Calculated properties

amorphous SiOCN with 11 at.% H (Si40O40N18C10H14 model), reaction Si-N + H2S → Si-SH + H-N of one molecule with one Si-N bond, at one 1.72 Å bond picked for a low transition state, with the attacked Si bonded to 1 O and 3 N, and the leaving N to 1 H and 2 Si at angles of 116° and 116° to the bond, in the product by r²SCAN+rVV10 (remark: the glass is a bond-switching model; the attacked bond doesn't fully break) => Si(attacked)–N(leaving) distance 1.93 angstrom, Si–S distance (attacked atom to the molecule's S) 2.31 angstrom, distance between the attacking molecule's sulfur and the transferring hydrogen 2.45 angstrom, distance between the leaving-group nitrogen and the transferring hydrogen 1.03 angstrom